First-principles data

## atomic I adsorbed on Al-terminated Al3Ta(110) precovered with 17.2 Al per nm², 1.4 nm² cell
rev-vdW-DF2 results
shortest bond from adsorbate I to surface Al: 2.76 Å